Calculated properties

Rh(EtCp)(CO) adsorbed on Rh(111) was studied in rev-vdW-DF2, where its shortest Rh-Rh bond length at the adsorbate/surface interface equals 2.57 Å, its d$_{min}$(C–Rh), adsorbate C to surface Rh equals 1.94 Å, its max. C-C bond length (adsorbate) equals 1.52 Å, its longest Rh-C bond length in the adsorbate equals 2.27 Å and its intramolecular C–O bond length of the adsorbed species equals 1.18 Å.